DFT results

r2SCAN+rVV10 predicts that the Mo(110)/double-layer graphene coincidence interface containing Re (lowest-energy site, 1 solute per 1.12 nm², 16:22 surface-cell match, 6.2° rotation, graphene strained -0.1% and -2.6%) (remark: an idealized interface, with no sites tried inside the graphene) has a distance from the Re solute to the nearest Mo atom of 2.69 Å, a Bader charge of the Re solute of -0.80 e, a magnetic moment of the Re solute (Hirshfeld) of 0.00 μB and a Voronoi cell volume of the Re solute of 15.3 Å^3.